1. Ni3Pt4Ti2 (#12): r2SCAN net spin moment 0.14 Bohr magnetons per atom
2. Rb4NaPu3O8 (R-3m): r2SCAN Pu spin moment magnitude (with SOC) 3.70 Bohr magnetons, net spin moment with SOC 12.54 μB per formula unit
3. Ga9Pd3Yb2 (#15): r2SCAN free-carrier plasma frequency 2.84 eV, root-mean-square Fermi velocity 5.29 ×10⁵ m/s, figure of merit ρ0λ 33.6 ×10⁻¹⁶ Ω m², smallest intraband plasma frequency 2.59 eV, maximum plasma frequency 2.96 eV, resistivity × MFP along the best axis 30.6 ×10⁻¹⁶ Ω m²
4. V4W4Mo3 (C2/m): r2SCAN Fermi-level DOS projected onto V 3d orbitals (per eV per V atom) 0.65, Fermi-level DOS projected onto W 5d orbitals (per eV per W atom) 0.28, Fermi-level DOS projected onto Mo 4d orbitals (per eV per Mo atom) 0.31